Compound & Space group & Functional & Calculated density [g/cm³] & Energy relative to competing phases [meV/atom] & Cohesive energy (E_coh) [eV atom⁻¹] & observed \\
\hline
FeMoO4 & P-1 & DFT-r2SCAN & 4.48 & 42 & 5.50 & FeMoO4 (β (MnMoO4 type, monoclinic), C2/m): density = 4.368 g/cm³ (X-ray density) \\